{"formula": "LaIn2BiSe4", "sg": "P2/m, No. 10", "case": "As_Se defect (next to 2 Bi, 3 In and 1 La), 1 of 16 replaced", "xc": "PBEsol", "substitution energy [eV]": 1.09}
{"formula": "MgAu6Ag", "sg": "P-6m2", "case": "neutral Au vacancy (site 1 of 2), 24-atom cell", "xc": "PBEsol", "density of states within about 0.4 eV of the Fermi level [states/eV per atom]": 0.277}